DFT results

h-boron nitride, nitrogen vacancy defect next to a beryllium substitutional on boron, at the measured lattice, charge +1, spin 1/2, about Cs symmetry, nucleus: B with 3 N at 1.43 to 1.48 Å, 2.39 Å from the atom with the most spin, mean of 2 alike by r2SCAN on HSE06 geometries (remark: this charge is never the stable one) -> quadrupole coupling eQVzz/h of ¹¹B 3.60 MHz, net spin on the atom (in its Voronoi cell) 0.012 electrons